With TASK, we obtain for an O vacancy with added N near the interface of amorphous HfO2 on monolayer WS2 (1.1 Å into the amorphous HfO2 from interface 1) (remark: one site in one model; shallow levels aren't counted) a stable charge with the Fermi level at the VBM of monolayer WS2 of 1 e and a stable charge with the Fermi level at the CBM of monolayer WS2 of -1 e.